Calculated properties

Calculations on rhombohedral BiFeO3 (R3c) (transition: Néel) with r2SCAN+U fit to orders, Monte Carlo yield an antiferromagnetic ordering temperature T_N by total-energy mapping of 544 K. As measured, it has a Néel temperature of 370 °C, or 643 K (rhombohedrally distorted perovskite).